Computed values

When Al_C in diamond (carbon) (net spin 2 μB at charge +1 and 1 μB at charge 0) is calculated with HISS (remark: the carrier changes its orbital on the way; from an extrapolated curve; such barriers missed their lab check, and real ones can be far lower), the classical capture barrier from the configuration-coordinate curves (hole capture at charge 0) is 0.01 eV.